First-principles data

compound & space group & functional & Seebeck coefficient along the most conductive principal axis at room temperature without doping [μV/K] & Seebeck coefficient along the most conductive principal axis at 600 K without doping [μV/K] & Seebeck coefficient along the most conductive principal axis at 900 K without doping [μV/K] & intrinsic S at room temperature along the principal axis with the second-largest σ [μV/K] & intrinsic S at T = 600 K along the principal axis with the second-largest σ [μV/K] & intrinsic S at T = 900 K along the principal axis with the second-largest σ [μV/K] \\
\hline
Pd₃NiZrHf₂As₄ & Pm & HSE06 + SOC & -9 & 6 & 19 & -14 & -17 & -21 \\